Q: What does DFT-r2SCAN give for LiTiO(AsO4) [Pnma]?
A: The average electron effective mass is 8.70 m_0.

Q: What does r2SCAN+rVV10 give for BiCdSe2I [C2/m]?
A: The average electron effective mass is 0.31 m_0.

Task: estimate the DFT-r2SCAN result for delta-VO(PO4).
Answer: average electron effective mass 3.90 m_0

Task: estimate the DFT-r2SCAN result for LiBeH3 [P-1].
Answer: average electron effective mass 0.88 m_0

Task: estimate the DFT-r2SCAN result for Sr2CuRuO6 [C2/m].
Answer: average electron effective mass 3.70 m_0

Q: What does DFT-r2SCAN give for BaPdO3 [C2/m]?
A: The average electron effective mass is 3.20 m_0.

Task: estimate the r2SCAN+rVV10 result for AgZn2GaTe4 [I-42m].
Answer: average electron effective mass 0.11 m_0

Q: What does r2SCAN+rVV10 give for Sn2SeS [Pmn21]?
A: The average electron effective mass is 0.25 m_0.

Task: estimate the DFT-r2SCAN result for spinel CuFeCr4S8.
Answer: average electron effective mass 2.80 m_0

Task: estimate the DFT-r2SCAN result for AcNpO4 [C2/c].
Answer: average electron effective mass 15.00 m_0

Task: estimate the DFT-r2SCAN result for Sr4N2BrCl [R-3m].
Answer: average electron effective mass 0.56 m_0

Q: What does DFT-r2SCAN give for Tl3ZrF7 [R3m]?
A: The average electron effective mass is 0.78 m_0.

Task: estimate the DFT-r2SCAN result for Tl2AgPu3O12 [C2/m].
Answer: average electron effective mass 2.30 m_0

Q: What does r2SCAN+U give for Bi4Al7CrO18 [P2]?
A: The average electron effective mass is 0.61 m_0.

Task: estimate the r2SCAN+rVV10 result for Rb2KTl3Br6 [C2/m].
Answer: average electron effective mass 0.45 m_0

Q: What does DFT-r2SCAN give for Ca11GaP9 [Iba2]?
A: The average electron effective mass is 1.90 m_0.

Q: What does DFT-r2SCAN give for Sr2SnO4 [Pbam]?
A: The average electron effective mass is 0.38 m_0.

Q: What does r2SCAN+U give for Ni3Mn2W(PO4)6 [P1]?
A: The average electron effective mass is 2.50 m_0.

Task: estimate the DFT-r2SCAN result for Na2Hg3S4 [Pbca].
Answer: average electron effective mass 0.48 m_0

Task: estimate the r2SCAN+U result for Ba8Mn8O21 [Pm].
Answer: average electron effective mass 15.00 m_0

Task: estimate the DFT-r2SCAN result for RbGaSnF6 [P3].
Answer: average electron effective mass 0.90 m_0

Q: What does r2SCAN+rVV10 give for Li(NH3)2NH2 [C2221]?
A: The average electron effective mass is 0.49 m_0.

Q: What does r2SCAN+rVV10 give for C14H10N2Se [C2/c]?
A: The average electron effective mass is 9.20 m_0.

Task: estimate the DFT-r2SCAN result for K4MgNp3O12 [Im-3m].
Answer: average electron effective mass 2.50 m_0